compound & symmetry & method & calculated VBM–CBM gap [eV] & expt. \\
\hline
BaCdTe2 & P3m1 & DD-RSH-CAM with spin-orbit coupling & 1.4 & - \\
GeSeS & Pmmn & hybrid DFT (HSE06) & 1.0 & - \\
Na2Li2Ca8BiSb3O4 & Pmmm & G0W0 with spin-orbit coupling & 1.4 & - \\
Y2MgCS2 & P-3m1 & hybrid DFT (HSE06) & 1.2 & - \\
ScHf3Be4Ge4 & P-3m1 & DFT-PBEsol & 0.0 & - \\
Na4Al3Ge3O12Br sodalite & - & hybrid DFT (HSE06) & 5.5 & - \\
AgCuCdSiTe4 & I-4 & hybrid DFT (HSE06) & 1.2 & - \\
Sr3Bi4CdO12 & P1 & hybrid DFT (HSE06) & 1.6 & - \\
BiMgZnAlTe2 & P3m1 & G0W0 with spin-orbit coupling & 0.9 & - \\
chalcopyrite CdSnAs2 & I-42d & HSE06+D3 & 0.4 & band gap = 0.26 eV (chalcopyrite, 298 K) \\
BaMg2Si2O7 & Cmcm & DFT (r2SCAN) & 5.0 & - \\
Pt4Zn3Ga & Pmmm & optB86b-vdW & 0.0 & - \\
BeAl2CSe2 & I-4m2 & hybrid DFT (HSE06) & 1.7 & - \\
carbon (C) & Immm & r2SCAN+rVV10 & 0.9 & C (phase not stated): band gap = 5.2 eV \\
Na4BeN2 & R-3m & hybrid DFT (HSE06) & 1.3 & - \\
ScBeAsS & P3m1 & G0W0 with spin-orbit coupling & 1.3 & - \\
PbF2 & Fm-3m & DD-r2SCANH with spin-orbit coupling & 6.9 & band gap = 5.0 eV (CaF2 type, approximate) \\
NaHfS2 & P63/mmc & rev-vdW-DF2 & 0.0 & - \\
NiPtP4 & P21/c & hybrid DFT (HSE06) & 0.3 & - \\
Zn3BeS4 & P-4m2 & hybrid DFT (HSE06) & 3.9 & - \\
Li2WO4 & C2 & r2SCANh & 4.4 & Li2WO4 (R-3): optical gap = 4.1 eV (direct allowed Tauc fit, UV-Vis Kubelka-Munk Tauc plot) \\
ordered Ga0.5Al0.5Te & R3m & hybrid DFT (HSE06) & 1.4 & - \\
Ba9Sn5Br16 & Pmn21 & DFT (r2SCAN) & 0.0 & - \\
Ge3Sb4Te3 & R3m & hybrid DFT (HSE06) & 0.2 & - \\